Computed values

According to HSE06 hybrid DFT, InSnCl3 [#148] has a calculated E_gap of 3.36 eV.
At the r2SCAN+rVV10 level, Ba2SeF2 [I4/mmm] shows a bulk modulus of 49 GPa.
According to r2SCAN meta-GGA, Ca2Au3ZnGe4 [P-4m2] has an electric field gradient Vzz at Ca of 1.33 ×10²¹ V/m², a η of the EFG at Ca of 0.00, an absolute value of eQV_zz/h at the calcium nucleus of 1.31 MHz, a highest NQR transition frequency for Ca of 0.282 MHz, an electric field gradient Vzz at Zn of -2.65 ×10²¹ V/m² and a η of the EFG at Zn of 0.00.
According to r2SCAN shifted to the HSE06 gap + SOC, defect chalcopyrite zinc aluminum telluride has a calculated absorption onset relative to the band gap of 0.27 eV, a direct absorption onset at α = 10 μm⁻¹ of 3.19 eV, a direct optical absorption coefficient α at λ = 589 nm of 0.00 per μm and an ideal solar conversion efficiency of a 0.5 micron thick PV cell without phonon-assisted absorption of 11.5 %.
At the r2SCAN+U+rVV10 level, vacancy-ordered double perovskite cesium hexachlorotungstate(IV) [#225] shows a spacing between the uppermost valence band and the next one of like spin of 0.01 eV.
At the r2SCAN meta-GGA level, SrZn2GaAl [Imm2] shows an avg. Bader charge (Sr) of 1.35 e, an avg. Bader charge (Zn) of -0.52 e, an avg. Bader charge (Ga) of -1.14 e and an avg. Bader charge (Al) of 0.84 e.
According to r2SCAN meta-GGA, ScMnC [#12] has a ρλ along the worst axis of 64.4 ×10⁻¹⁶ Ω m².
According to r2SCAN meta-GGA, Hf5TaC4 [#12] has an avg. Bader charge (Hf) of 1.37 e, an avg. Bader charge (Ta) of 1.94 e and an avg. Bader charge (C) of -2.19 e.
According to r2SCAN+rVV10, La4GeBi2 [#122] has an absolute value of eQV_zz/h at the germanium nucleus of 30.3 MHz, a highest NQR transition frequency for Ge of 5.05 MHz, an electric field gradient Vzz at Bi of -15.8 ×10²¹ V/m², a η of the EFG at Bi of 0.85, an absolute value of eQV_zz/h at the bismuth nucleus of 161 MHz and a highest NQR transition frequency for Bi of 25.1 MHz.
According to r2SCAN+U, Sr2Ca2CuCo3O12 [#6] has a Sr 4d partial density of states at the Fermi level per eV per Sr atom of 0.010, a Ca 3d partial density of states at the Fermi level per eV per Ca atom of 0.012, a Cu 3d partial density of states at the Fermi level per eV per Cu atom of 0.47, a Co 3d partial density of states at the Fermi level per eV per Co atom of 0.13 and an O 2p partial density of states at the Fermi level per eV per O atom of 0.27.
According to r2SCAN meta-GGA, MgAg2 [#63] has a rigidity modulus of 22.5 GPa, a Young's modulus E of 61.7 GPa, a Poisson ratio (ν) of 0.37, a theoretical density of 7.51 g/cm^3, a bulk modulus B of 81.1 GPa and a universal anisotropy factor AU of 2.1.
According to r2SCAN+rVV10, ZrVTe4 [P2/m] has a total magnetic moment per atom of 0.25 μB/atom.
At the r2SCAN+rVV10 shifted to the HSE06 gap level, silver antimony selenide [#15] shows a calculated absorption onset relative to the band gap of 0.26 eV, a direct absorption onset at α = 10 μm⁻¹ of 2.04 eV, a direct optical absorption coefficient α at λ = 589 nm of 14 per μm and an ideal solar conversion efficiency of a 0.5 micron thick PV cell without phonon-assisted absorption of 23.9 %.
At the r2SCAN meta-GGA level, MgCuAu3 [#15] shows a plasma energy of 7.34 eV, a root-mean-square Fermi velocity of 11.0 ×10⁵ m/s, a resistivity–mean free path product (ρλ) of 10.4 ×10⁻¹⁶ Ω m², a smallest principal plasma frequency of 6.86 eV, a largest intraband plasma frequency of 7.84 eV and a product of resistivity and electron mean free path along the most favourable axis of 9.24 ×10⁻¹⁶ Ω m².
At the r2SCAN meta-GGA level, VCrMn2 [P4/mmm] shows a logarithmic volume derivative of the magnetic moment of 0.99 and a bulk modulus B of 97.1 GPa.
According to r2SCAN+U, CsCeIn2Br6 [R3] has an E_above_hull of 49 meV/atom and a theoretical density of 3.82 g/cm^3.